Computed values

Within transition-state theory with Eckart tunneling on r2SCAN-D4//ωB97X-D3(BJ), the gas-phase proton-transfer reaction PtCl₂(CO)₂ + HCOOH → Pt(HCOO)Cl(CO)₂ + HCl (remark: the same calculation in ωB97M-V missed its lab check on rates) is found to have a log10 of the rate constant in cm³ molecule⁻¹ s⁻¹ (100 °C, high-pressure limit) of -19.2, a log10 of the rate constant in cm³ molecule⁻¹ s⁻¹ (200 °C, high-pressure limit) of -18.3, a log10 of the rate constant in cm³ molecule⁻¹ s⁻¹ (300 °C, high-pressure limit) of -17.7 and a log10 of the rate constant in cm³ molecule⁻¹ s⁻¹ (400 °C, high-pressure limit) of -17.2.

Within rev-vdW-DF2, adsorbed Ni(CH₂CHCH) on NiAl(110) (mixed Al/Ni termination, Al precoverage 12.8 nm⁻²) (0.94 nm² cell) is found to have a work function change on adsorption of -0.31 eV and a highest harmonic wavenumber of the adsorbate of 2981 cm-1.

An O atom (bonded to 1 In and 2 Ga; 2.83 Å from the defect) at an O vacancy holding one H (charge +1; as H on metal; the missing O was bonded to 2 In, 1 Ga and 1 Zn; nearest metals Zn at 2.1 Å, Ga at 2.2 Å, In at 2.6 Å, In at 2.7 Å and Ga at 3.3 Å) in InGaZnO₄ (amorphous, low density, 4.75 g/cm³) was studied in LAK on r2SCAN geometries (remark: such values missed their lab check; a learned potential made the glass), where its quadrupole coupling C_Q of ¹⁷O equals 3.39 MHz.

Mn-for-Cu substitution at the (211) twin boundary in θ-CuAl₂ (one solute atom per 0.74 nm²) was studied in PBEsol (remark: not checked against measurements), where its Rice-Wang change in the work of separation per solute atom (negative if embrittling) (solute left where the cleavage finds it) equals 0.29 eV.

Within r2SCAN-D4/SMD//B3LYP-D4, the aqueous oxidation of the Si-Si bond of SiH(OSiH3)2-SiH3 (a cluster model of silicon's native oxide) by peracetic acid (3 further explicit waters, etchant at 1 mol/L, multistep oxidation) (remark: this method missed its lab check; the change with temperature is unreliable) is found to have a log10 of the Eyring rate per bond in s⁻¹ (80 °C, 1 mol/L of etchant) of 3.4.

the reaction SiHI(a) → SiI(a) + H(a) on δ-Ni₂Si(100), Ni termination, b < a < c axis convention was studied in harmonic transition-state theory on r2SCAN+rVV10//rev-vdW-DF2 (remark: the same calculation in rev-vdW-DF2 missed its lab check on barriers), where its log10 of the forward rate constant in s⁻¹ (200 °C) equals 10.1, its log10 of the forward rate constant in s⁻¹ (300 °C) equals 10.6 and its log10 of the forward rate constant in s⁻¹ (400 °C) equals 11.0.

the gas-phase reaction InH2F → InH + HF was studied in ωB97M-V//PBE0-D3(BJ) (remark: not checked against measurements), where its reaction enthalpy at 298 K equals 83.6 kJ/mol, its Gibbs energy of reaction at 298 K and 1 bar equals 49 kJ/mol, its Gibbs energy of reaction at 500 K and 1 bar equals 25 kJ/mol and its Gibbs energy of reaction at 700 K and 1 bar equals 2 kJ/mol.

a free-standing HfO₂ slab (parent phase: monoclinic P21/c, orientation: (011), cation layers: 8) (with 3 × (O added as a peroxide) on each face per 37 Å² cell) was studied in r2SCAN+rVV10 (remark: not checked against measurements), where its mean bond length in cation layer 1 (counted from the face with the higher vacuum level) equals 2.120 Å, its mean bond length in cation layer 2 (counted from the face with the higher vacuum level) equals 2.121 Å, its mean bond length in cation layer 3 (counted from the face with the higher vacuum level) equals 2.128 Å, its mean bond length in cation layer 4 (counted from the face with the higher vacuum level) equals 2.125 Å, its mean bond length in cation layer 5 (counted from the face with the higher vacuum level) equals 2.124 Å and its mean bond length in cation layer 6 (counted from the face with the higher vacuum level) equals 2.133 Å.

an isolated neutral Ru–Te atom pair (lowest electronic state found, head-on collision, by centre-of-mass energy) was studied in scalar-relativistic MP2 (remark: not checked against measurements; far from CCSD(T), as second order isn't enough), where its distance of closest approach (at 10 eV) equals 1.663 Å.

tetragonal Hf₀.₇₅Zr₀.₂₅O₂ (P42/nmc) (stress-free, one quasi-random Hf24Zr8O64 cell) was studied in LDA (remark: the same calculation in r2SCAN+rVV10 missed its lab check; functionals disagree widely), where its mean static permittivity (at fixed strain) equals 50.6, its lowest principal static permittivity (at fixed strain) equals 18.6, its middle principal static permittivity (at fixed strain) equals 65.8 and its highest principal static permittivity (at fixed strain) equals 67.4.

Within r²SCAN, an In atom (with a share of the trapped electrons; neighbours O at 2.06, 2.21, 2.29 and 2.31 Å; nearest metal Zn at 2.61 Å; 2.68 Å from the defect) at interstitial H (charge -1; as a hydroxyl; nearest metals Zn at 2.4 Å, Zn at 2.6 Å, Zn at 2.6 Å, Ga at 2.7 Å and In at 2.7 Å) in amorphous multicomponent oxide with In, Ga and Zn cations in a mole ratio of 1:1:4 (remark: not checked against measurements; a learned potential made the glass; the structure isn't a minimum in HSE06; it may ionize in a larger cell; metals trap two of the electrons, and in HSE06 such forms are almost never as stable as charge +1; without the cell's charged background, about 0.2 eV higher per unit of positive charge; with the core hole its sign may differ) is found to have an initial-state In 1s binding-energy shift (relative to its element's mean in the defect-free film) of 0.08 eV and an initial-state In 1s binding-energy shift (relative to the same atom without the defect) of 0.01 eV.

Al(N(CH3)2)(CH3) adsorbed on Mo(110) was studied in rev-vdW-DF2 (remark: this method missed its lab check), where its formation energy (against Al(s), CH4(g), NH3(g) and H2(g)) equals 0.13 eV.

Within LDA, tetragonal (P42/nmc) HfO2 with Si on 6.25% of the cation sites (clamped to the polar phase's (111) plane at -2% biaxial strain, in its own lowest orientation, one quasi-random Hf30Si2O64 cell) (remark: the same calculation in r2SCAN+rVV10 missed its lab check; the tetragonal cell is distorted, and is tetragonal only on average) is found to have an energy relative to the polar Pca21 film of -57.0 meV per formula unit.

Within PBE0-D3(BJ)//ωB97X-D3(BJ), the gas-phase dissociative ionization e⁻ + Ga(iPr) → Ga⁺ + iPr + 2 e⁻ (remark: not checked against measurements) is found to have a thermochemical threshold energy at 0 K of 8.17 eV.

Within r²SCAN, tetragonal (P42/nmc) HfO2 with Ce on 6.25% of the cation sites, with the dopants filling adjacent cation planes in turn, normal to the polar phase's c axis (stress-free, Hf30Ce2O64 cell) is found to have a shortest edge of the pseudocubic cell of 5.083 Å, a middle edge of the pseudocubic cell of 5.084 Å and a longest edge of the pseudocubic cell of 5.220 Å.

Within HISS, interstitial C next to interstitial O in diamond cubic Si [Fd-3m] (net spin 1 μB at charge +1 and 0 μB at charge 0) (remark: such values missed their lab check) is found to have a vertical emission energy if radiative (electron capture at charge +1) of 0.71 eV, a vertical photoionization energy (electron release from charge 0) of 0.98 eV, a vertical emission energy if radiative (hole capture at charge 0) of 0.44 eV and a vertical photoionization energy (hole release from charge +1) of 0.71 eV.

Within HSE06 ΔSCF on r2SCAN+rVV10 geometries, an O atom (in C3H9OSi; bonded to C and Si; accepting an H bond from O) of the adsorbed product of the step O-SiMe3* + H2O2 → O-SiMe2(OMe)* + H2O (earlier: SiMe3(NMe2) binds at O-H and loses NMe2 as HNMe2) on hydroxylated α-cristobalite SiO₂(101) (single silanols, 4.9 OH/nm²) (coverage 0.61 per nm²) (remark: not checked against measurements; the product may have lower forms) is found to have a core-level O 1s binding-energy shift (relative to O bonded to H and O in gaseous H2O2) of -2.73 eV.

Within HSE06, oxygen interstitial in a-In₂O₃ (at a site where it rests at charge 0 as a peroxide ion, with O bonded to In at 2.22 Å, In at 2.28 Å, In at 2.34 Å, and O bonded to In at 2.15 Å, In at 2.51 Å) (remark: a learned potential made the glass; not checked against measurements, and a related check on crystals missed; a single hole may be bound too weakly; one site in one model) is found to have a transition level below conduction band (0/-1) of 0.16 eV, a transition level below conduction band (-1/-2) of 0.65 eV, a transition level above valence band (0/-1) of 1.82 eV and a transition level above valence band (-1/-2) of 1.33 eV.

the gas-phase reaction Hf(CH3O)3Cp + cyclo[OSiH2OSiH2OSiH2] → Hf(OSiH2OSiH2OSiH2OCH3)(CH3O)2Cp (second reactant: a molecular model of a siloxane ring of three Si; surface modeled: silica) was studied in transition-state theory with Eckart tunneling on ωB97M-V//ωB97X-D3(BJ) (remark: not checked against measurements; overstated, as the saddle lies below the reactants), where its log10 of the reaction probability per collision (100 °C, high-pressure limit) equals -2.6, its log10 of the reaction probability per collision (200 °C, high-pressure limit) equals -3.7, its log10 of the reaction probability per collision (300 °C, high-pressure limit) equals -4.3 and its log10 of the reaction probability per collision (400 °C, high-pressure limit) equals -4.7.

Within HSE06//r2SCAN+rVV10, initially clean m-ZrO₂(1̄11) after O → 2 Br exchange at 3.0 O sites per nm² (1.33 nm² cell) is found to have a shift of the vacuum level from the unmodified surface (against the potential deep in the slab) of 1.26 eV.

Within PBE0-D3(BJ)//ωB97X-D3(BJ), the gas-phase dissociative electron attachment e⁻ + P(tBu)Cl2 → PCl2⁻ + tBu (remark: not checked against measurements) is found to have a thermochemical threshold energy at 0 K of 1.10 eV.

Within HISS, fluorine substituting for oxygen in amorphous indium zinc oxide with In:Zn = 2:1 (at an O site originally bonded to Zn at 2.07 Å, Zn at 2.10 Å, In at 2.17 Å, In at 2.32 Å) (remark: a learned potential made the glass; not checked against measurements; one site in one model) is found to have a reaction energy of filling the O vacancy (negative if favourable) (from ½F2, charge +2 when empty and +1 when filled, Fermi level at the conduction band minimum) of -4.52 eV.

Within HSE06 on r2SCAN geometries, an O atom (bonded to 1 In and 2 Ga at 1.86 to 2.10 Å) in amorphous indium-gallium oxide (1:2 In:Ga) (defect-free, quenched sample 1) (remark: such values missed their lab check; a learned potential made the glass) is found to have a quadrupole coupling C_Q of ¹⁷O of 6.46 MHz.

vacant O site near the boundary between non-crystalline Al₂O₃ and non-crystalline InGaZn₄O₇ (6.7 Å into the amorphous InGaZn4O7 from interface 2, total charge 0, reaction: the O vacancy + H2 → 2 H on its cations) was studied in HISS (remark: one path at one site in one model; the products have a lower arrangement; not checked against measurements), where its reverse barrier equals 1.19 eV and its reaction energy (final less initial state) equals -0.29 eV.

wurtzite-structure GaN containing 25 at.% zinc and 25 at.% titanium relative to total cations (stress-free, one quasi-random Ga24Zn12Ti12N48 cell, single domain) was studied in r2SCAN+rVV10 (remark: not checked against measurements), where its piezoelectric constant e33 equals 1.05 C/m², its piezoelectric constant e31 equals -0.39 C/m², its piezoelectric constant e15 equals -0.21 C/m² and its piezoelectric constant e31,f of a clamped film equals -0.82 C/m².

the dissociative attachment of a free electron to RhOCl₂ (gas phase, products RhOCl⁻ and Cl) was studied in B2GP-PLYP-D3(BJ)//ωB97X-D3(BJ) (remark: not checked against measurements), where its thermochemical threshold energy at 0 K equals 0.12 eV.

the gas-phase dissociative electron attachment e⁻ + PMe2(NHtBu) → PMe(NHtBu) + CH3⁻ was studied in B2GP-PLYP-D3(BJ)//ωB97X-D3(BJ) (remark: not checked against measurements), where its thermochemical threshold energy at 0 K equals 2.89 eV.

the gas-phase ion-pair formation e⁻ + MnBr2 → MnBr⁺ + Br⁻ + e⁻ was studied in r2SCAN-D4//ωB97X-D3(BJ) (remark: not checked against measurements), where its thermochemical threshold energy at 0 K equals 8.42 eV.

An O atom (neighbours Ga at 1.84 Å (which has 4 O), Ga at 1.85 Å (4 O), In at 2.16 Å (4 O); 2.43 Å from the defect) at an O vacancy (charge +1; the missing O was bonded to 2 In and 1 Ga; nearest metals In at 2.3 Å, In at 2.4 Å, Ga at 2.9 Å, In at 3.0 Å and Zn at 3.4 Å) in amorphous In-Ga-Zn oxide (In:Ga:Zn = 2:3:1) was studied in HSE06 on r2SCAN geometries (remark: a learned potential made the glass; it may ionize in a larger cell; this form is never the stable one in HSE06), where its net s spin on the atom (in its PAW sphere) equals 0.014 electrons and its net p spin on the atom (in its PAW sphere) equals 0.034 electrons.

IrO₂ [P4₂/mnm, tetragonal] (r2SCAN structure) was studied in r2SCAN + Boltzmann transport with a constant mean free path (remark: this method missed its lab check), where its apparent carrier density from the size of the mean Hall coefficient at 295 K equals 8.08 ×10²² cm⁻³ and its Hall mobility at 295 K per nm of mean free path equals 0.646 cm²/(V s).

an adlayer of Cp on Si-terminated NiSi₂(111) (1.54 nm² cell) was studied in RPBE//rev-vdW-DF2 (remark: not checked against measurements; at best metastable in rev-vdW-DF2; a forced packing, past saturation), where its mean formation energy per adsorbate (6.5 per nm², against CH4(g) and H2(g)) equals 8.46 eV.

Within r2SCAN-D4//ωB97X-D3(BJ), gaseous HONO (name: nitrous acid) (remark: this method's mean absolute error is over its lab check's limit) is found to have a vertical ionization energy of 11.33 eV and an adiabatic electron affinity of 0.49 eV.